rhombohedral CoNi3P12 (R-3, no. 148) by r2SCAN, from the optical spectrum -> intraband plasma frequency 2.72 eV
tetragonal CaNi2As2 (I4/mmm, no. 139), wavelength: 520, thickness: 10 by DFT (r2SCAN) -> color coordinate b* 13, C* (CIE L*C*h) 15, solar absorptivity of a planar surface 46 %, visible light transmittance of a 10 nm thick film 33 %, photon-energy span of the hyperbolic band 0.00 eV